Calculated properties

Ag3Y (space group Fm-3m, #225), cell parameters taken from YCd3 by WC => density of electronic states g(E) within roughly 0.2 eV on either side of the Fermi level 0.599 states/eV per atom, mean Fermi velocity ⟨vF⟩ 6.124 10⁵ m/s
Ni3RuSi2 (space group P-3m1, #164) by DFT-PBEsol => density of electronic states g(E) within roughly 0.2 eV on either side of the Fermi level 0.593 states/eV per atom
FeAgLiTe2 (space group C2/m, #12), at p = 3 GPa by DFT-PBEsol (remark: not the ground state) => density of electronic states g(E) within roughly 0.2 eV on either side of the Fermi level 0.920 states/eV per atom, spin polarization near EF -67.25 %, max. atomic spin moment ms 2.789 μ_B
Cu3Au-type Zn3Ti by DFT (LDA) => density of electronic states g(E) within roughly 0.2 eV on either side of the Fermi level 0.756 states/eV per atom, mean Fermi velocity ⟨vF⟩ 3.709 10⁵ m/s, arithmetic mean of the Voigt and Reuss shear moduli 53.67 GPa, Hill-averaged Young's modulus 141.3 GPa, second-order elastic constant C11 161.3 GPa, second-order elastic constant C12 111.9 GPa
In3Au2Pd (space group R3m, #160), (0001)-plane biaxial strain: +1.5%, cell clamped out of plane by DFT-PBE => density of electronic states g(E) within roughly 0.2 eV on either side of the Fermi level 0.424 states/eV per atom, average in-plane stress (tensile positive) 2.178 GPa
Ni3Cu3In2 (space group R3m), at 3 GPa by DFT-PBEsol => density of electronic states g(E) within roughly 0.2 eV on either side of the Fermi level 0.521 states/eV per atom
PbIn (space group Pm-3m, #221), cell parameters taken from LiPb by DFT-PBE => density of electronic states g(E) within roughly 0.2 eV on either side of the Fermi level 0.468 states/eV per atom, mean Fermi velocity ⟨vF⟩ 14.03 10⁵ m/s, second-order elastic constant C11 111.2 GPa, second-order elastic constant C12 132.0 GPa, second-order elastic constant C44 38.83 GPa
TaVH (space group Cm) by DFT-r2SCAN => density of electronic states g(E) within roughly 0.2 eV on either side of the Fermi level 0.594 states/eV per atom, mean Fermi velocity ⟨vF⟩ 4.639 10⁵ m/s
Sn2SiC (space group R3m, #160), at p = 6 GPa by r²SCAN+rVV10 => density of electronic states g(E) within roughly 0.2 eV on either side of the Fermi level 0.365 states/eV per atom, mean Fermi velocity ⟨vF⟩ 8.064 10⁵ m/s
Ta4WC5 (space group I4/m), +4.5% uniaxial strain along [001] by DFT-PBE => density of electronic states g(E) within roughly 0.2 eV on either side of the Fermi level 0.371 states/eV per atom, uniaxial stress (tension positive) 22.88 GPa
Sn2Zn3Pt3 (space group Pmm2, #25), ε_biax = -1% in the (010) plane by DFT-PBEsol => density of electronic states g(E) within roughly 0.2 eV on either side of the Fermi level 0.341 states/eV per atom, average in-plane stress (tensile positive) -1.720 GPa
Nb3Ta2N5 (space group P-6m2, #187), ε_biax = -1.5% in the (0001) plane by DFT-PBE (remark: doubtful) => density of electronic states g(E) within roughly 0.2 eV on either side of the Fermi level 0.061 states/eV per atom
HfTiSe2Te2 (space group P3m1), -0.5% biaxial strain in the (0001) plane by rev-vdW-DF2 (remark: doubtful) => density of electronic states g(E) within roughly 0.2 eV on either side of the Fermi level 0.290 states/eV per atom
VMnAs2Br2 (space group Pm, #6), +4.5% shear deformation between [010] and [001] by DFT-PBEsol (remark: doubtful) => density of electronic states g(E) within roughly 0.2 eV on either side of the Fermi level 0.415 states/eV per atom, spin polarization near EF 7.17 %
CoPtB2 (space group I-4m2, #119), ε_biax = +1% in the (001) plane by DFT-PBE => density of electronic states g(E) within roughly 0.2 eV on either side of the Fermi level 0.271 states/eV per atom, strain energy per atom 1.403 meV/atom, average in-plane stress (tensile positive) 2.687 GPa
Ge2SiC (space group Cm, #8) by DFT-PBEsol (remark: doubtful: the k-mesh, or the interpolation on it, may be too coarse) => density of electronic states g(E) within roughly 0.2 eV on either side of the Fermi level 0.322 states/eV per atom
HgBeS2 (space group P4/mmm, #123) by DFT-PBE => density of electronic states g(E) within roughly 0.2 eV on either side of the Fermi level 0.232 states/eV per atom, mean Fermi velocity ⟨vF⟩ 6.777 10⁵ m/s
Nb4CN3 (space group Cmmm, #65), +1.5% shear deformation between [001] and [100] by DFT-PBE => density of electronic states g(E) within roughly 0.2 eV on either side of the Fermi level 0.413 states/eV per atom, strain energy per atom 1.711 meV/atom, shear stress 3.332 GPa
rock-salt ScN (space group Fm-3m, #225) by WC => density of electronic states g(E) within roughly 0.2 eV on either side of the Fermi level 0.027 states/eV per atom, arithmetic mean of the Voigt and Reuss shear moduli 167.1 GPa, Hill-averaged Young's modulus 397.0 GPa, second-order elastic constant C11 427.0 GPa, second-order elastic constant C12 104.5 GPa, second-order elastic constant C44 171.1 GPa
PtTaSe4 (space group P2/m, #10), cell parameters taken from TaPtS4 by rev-vdW-DF2 => density of electronic states g(E) within roughly 0.2 eV on either side of the Fermi level 0.616 states/eV per atom
ZnPd2Li (space group Fm-3m, #225) by PW91 => density of electronic states g(E) within roughly 0.2 eV on either side of the Fermi level 0.174 states/eV per atom, mean Fermi velocity ⟨vF⟩ 10.53 10⁵ m/s
Ni4Sn3Si (space group Pm) by WC => density of electronic states g(E) within roughly 0.2 eV on either side of the Fermi level 0.324 states/eV per atom
Mo2WNb (space group P2/m, #10) by revTPSS => density of electronic states g(E) within roughly 0.2 eV on either side of the Fermi level 0.456 states/eV per atom, mean Fermi velocity ⟨vF⟩ 7.373 10⁵ m/s
Hf5CN4 (space group R-3m, #166) by DFT-PBEsol => density of electronic states g(E) within roughly 0.2 eV on either side of the Fermi level 0.286 states/eV per atom
NiSi (space group Pmmn), -1.5% uniaxial strain along [100] by DFT-PBEsol => density of electronic states g(E) within roughly 0.2 eV on either side of the Fermi level 0.271 states/eV per atom, mean Fermi velocity ⟨vF⟩ 5.867 10⁵ m/s, strain energy per atom 0.792 meV/atom, uniaxial stress (tension positive) -1.318 GPa
face-centered cubic Pd by PW91 => density of electronic states g(E) within roughly 0.2 eV on either side of the Fermi level 2.182 states/eV per atom, mean Fermi velocity ⟨vF⟩ 2.837 10⁵ m/s
Ni2SrAs2 (space group I4/mmm, #139) by DFT-PBEsol => density of electronic states g(E) within roughly 0.2 eV on either side of the Fermi level 0.618 states/eV per atom
Pd6Si2Ge (space group P-6) by MS2 => density of electronic states g(E) within roughly 0.2 eV on either side of the Fermi level 0.203 states/eV per atom
RuTaP2 (space group Pmm2, #25), cell parameters taken from TaNbP2 by DFT (LDA) => density of electronic states g(E) within roughly 0.2 eV on either side of the Fermi level 0.626 states/eV per atom
NbAl2SrO6 (space group I-42m, #121) by PBE+U => density of electronic states g(E) within roughly 0.2 eV on either side of the Fermi level 0.487 states/eV per atom
ZnSc2Si (space group P4/mmm, #123), at p = 4.5 GPa by DFT-PBEsol => density of electronic states g(E) within roughly 0.2 eV on either side of the Fermi level 0.634 states/eV per atom, mean Fermi velocity ⟨vF⟩ 2.944 10⁵ m/s
ZnSnS2 (space group P4/mmm, #123) by DFT (LDA) => density of electronic states g(E) within roughly 0.2 eV on either side of the Fermi level 0.226 states/eV per atom